Calculated properties

N on C's site next to a vacancy of C in C (space group Fd-3m) (net spin 1 μB at charge 0 and 2 μB at charge -1) was studied in HSE06 hybrid DFT (remark: may be a broken-symmetry spin state), where its generalized coordinate change ΔQ, charge states 0/-1 equals 0.34 amu^½ Å and its maximum ionic displacement between the 0 and -1 charge states equals 0.05 angstrom.

Mo at the Ir/β-Si₃N₄ coincidence phase boundary, (111) plane of Ir against (0001) plane of β-Si₃N₄ (1 solute per 1.60 nm², 25:3 surface unit cell match, twist angle 30°, Si₃N₄ strain 3.2% and 3.2%) was studied in DFT (PBEsol) (remark: not checked against measurements; an idealized interface, with no sites tried inside the Si3N4), where its E_seg at the most favorable segregation site, relative to a substitutional site in bulk Ir (negative if bound) equals -0.29 eV.

Within r²SCAN on r²SCAN+rVV10 geometries, a surface O atom (bonded to 2 H and Zn; donating an H bond to O; 0.7 Å above the adsorbate-free surface's top heavy atom) beside reacted SiH3(NiPr2) (split into C6H16NSi (on O) and H (on Zn)) on hydroxylated wz-ZnO(0001) (5.6 μ-OH nm⁻²) (adsorbed at a surface density of 0.92 × 10¹⁴ per cm²) (remark: the slab has an unscreened polarization field; other products may be lower) is found to have a ground-state QTAIM charge of O of -1.33 e and an atoms-in-molecules (AIM) charge on O with the core vacancy present and its charge counted of -0.88 e.

Within HSE06 hybrid DFT, the complex formed by B at the Mg position and Al at the Mg position in MgO (most stable geometry for each charge state) (remark: the supercell may bias an open shell's anisotropy; not checked against measurements) is found to have a formation energy relative to the unstrained crystal at -1.5% hydrostatic volume strain, charge +1, Fermi energy at the valence band edge of -37 meV, a formation energy relative to the unstrained crystal at +1.5% hydrostatic volume strain, charge +1, Fermi energy at the valence band edge of 31 meV, a formation energy shift for q = +1 at E_F = E_V under -2% in-plane biaxial strain on (001), energetically preferred orientation of -77 meV, a formation energy shift for q = +1 at E_F = E_V under +2% in-plane biaxial strain on (001), energetically preferred orientation of 34 meV, a change in defect formation energy at -1% strain under uniaxial stress along [110] for charge state +1, most favorable orientation, Fermi level at the VBM of -45 meV and a change in defect formation energy at +1% strain under uniaxial stress along [110] for charge state +1, most favorable orientation, Fermi level at the VBM of 11 meV.

Within CCSD(T) with measured sublimation enthalpies and rev-vdW-DF2's formation energy of the solid, MoSi₂(s) formation via MoI₄(g) + 4/3 Si₃H₈(g) → MoSi₂(s) + 2 SiI₂(g) + 16/3 H₂(g) is found to have a ΔH_r at 298 K of -1.97 eV.

The band of the antisymmetric deformation of CH3 bonded to three Mo (mixed with the umbrella of CH3 bonded to three Mo; the lower in wavenumber of 2 such; one mode per cell) at the reacting site after the step Pt(MeCp)Me3 → Pt(MeCp)Me2* + Me* on bare molybdenum (110) substrate (cell covering 1.1 square nanometres) was studied in rev-vdW-DF2 (remark: not checked against measurements; other bonds also changed, which the equation doesn't show; the product may have lower forms), where its infrared band strength per cell for out-of-plane polarisation equals 2.1 km/mol.

vacancy-compensated Y-doped HfO₂ (monoclinic, P21/c) with 12.5% Y on cation sites and 3.12% vacancies on O sites (epitaxial constraint: polar phase (001), biaxial strain +2%, orientation of lowest energy for this phase, 1 SQS, Hf₂₈Y₄O₆₂) was studied in DFT (PBEsol) (remark: not checked against measurements), where its mean static dielectric constant at fixed strain equals 18.0, its ε_r,⊥ (static, clamped), long axis and twofold axis in the film's plane equals 20.1, its tr(ε_∞)/3 equals 4.80, its smallest principal static relative permittivity, strain-clamped equals 15.7, its intermediate principal value of the clamped static dielectric tensor equals 18.1 and its highest principal component of the static clamped-strain permittivity equals 20.1.

Within DFT (PBEsol), polar orthorhombic (Pca21) HfO2 with Y on 6.25% of the cation sites and Nb on 6.25% of the cation sites ((001) film at +2% biaxial strain, one quasi-random Hf28Y2Nb2O64 cell, lowest unconstrained path found for polarization reversal in 32 formula units) (remark: not checked against measurements; the path passes a structure below both polar states; its saddle is one of uniform reversal) is found to have a polarization switching barrier of 9.9 meV per formula unit.

Within harmonic transition-state theory on RPBE//rev-vdW-DF2, the reaction Al(N(CH3)2)2(EtCp)* → Al(N(CH3)2)(EtCp)* + N(CH3)2* on Al/Ru-terminated RuAl(110) (remark: an adsorbate's ring lies on the surface, and has nearly left its metal) is found to have a lg(k_fwd/s⁻¹) at 200 °C of 1.2, a lg(k_fwd/s⁻¹) at 300 °C of 3.4, a lg(k_fwd/s⁻¹) at 400 °C of 5.0 and a log₁₀(k_−1/s⁻¹), reverse step, per site with θ = 1 for each reacting adsorbate, T = 300 °C of 6.2.

the product-side complex on the gas-phase ligand-exchange pathway from Mo(CH₃)Cl₄ + Al(CH₃)₃ to Mo(CH₃)₂Cl₃ + Al(CH₃)₂Cl (total electron spin 1/2) was studied in PW6B95-D3(BJ)//ωB97X-D3(BJ) (remark: not checked against measurements), where its 298 K enthalpy referenced to the isolated reactants equals -155.9 kJ mol⁻¹.

Ni* on Si-terminated NiSi₂(111) with CH₃* preadsorbed at a coverage of 5.2 nm⁻² (1.15 nm² of surface per periodic cell) was studied in RPBE//rev-vdW-DF2 (remark: the same calculation in rev-vdW-DF2 missed its lab check on clean surfaces), where its formation energy relative to the Ni bulk phase equals -0.42 eV and its coverage-induced change in adsorption energy from the clean surface (positive if weaker) equals -0.02 eV.

Within HSE06-D3(BJ)//r²SCAN+rVV10, the etch step (*Ge)GeF3 + H2O(g) → *GeH + GeF3(OH)(g) (H2O breaking the last Ge-Ge back bond; once the site has reacted with 2 F2) on Ge(111) with a single fluorine atom chemisorbed on each first-layer germanium atom (computational cell spanning 1.25 nm² in the surface plane) (remark: not checked against measurements; an adsorbed atom starts beneath the surface) is found to have a binding energy of the reactant to the surface (negative if bound) of -0.61 eV.

Within r²SCAN + harmonic transition-state theory, an N vacancy near the interface of Si₃N₄ on the polar faces of Al₀.₂₅Ga₀.₇₅N (1.8 Å into the amorphous Si3N4 from interface 2, the N face, (000-1), of Al0.25Ga0.75N against Si3N4, total charge +2, reaction: H in the N vacancy → the vacancy + H on a nearby anion) (remark: one path at one site in one model; only H's modes are counted; no tunnelling; not checked against measurements) is found to have a H/D KIE for the forward step at 125 °C of 2.0, a H/D KIE for the forward step at 400 °C of 1.7, a reverse H/D kinetic isotope effect at 125 °C of 3.6 and a reverse H/D kinetic isotope effect at 400 °C of 2.2.

A Pt interstitial in cadmoselite (CdSe) was studied in r²SCAN+rVV10, where its shortest Pt–Se separation, defect charge +2 equals 2.51 angstrom and its shortest Pt–Se separation, defect charge +1 equals 2.38 angstrom.

Within HSE06 on r²SCAN geometries, a recoiling Se atom in WSe2 (2H polytype, bonded to 3 W, 150-atom cell at 0 K, at r2SCAN+rVV10's lattice, kicked about 3° off [0001], 47° from pointing at a bonded neighbour, on a line that passes 0.2 Å from the Se atom 3.3 Å ahead, one trajectory after a recoil of 42.8 eV) (remark: not checked against measurements; run without spin, though a magnetic state lies lower) is found to have a total formation energy of the relaxed residual defects of 8.96 eV.

Within binary-encounter-Bethe (BEB) theory on G0W0 levels//ωB97X-D3(BJ), gaseous RhCp(SMe2) (name: (cyclopentadienyl)(dimethyl sulfide)rhodium) (remark: not checked against measurements; a ground state's spin is unsure) is found to have a rate coefficient for ionization by electron impact (Maxwell–Boltzmann distribution, k_BT_e = 2 eV) of 3.1e-15 m³/s, a rate coefficient for ionization by electron impact (Maxwell–Boltzmann distribution, k_BT_e = 3 eV) of 1.5e-14 m³/s, a rate coefficient for ionization by electron impact (Maxwell–Boltzmann distribution, k_BT_e = 5 eV) of 6.6e-14 m³/s and a rate coefficient for ionization by electron impact (Maxwell–Boltzmann distribution, k_BT_e = 10 eV) of 2.7e-13 m³/s.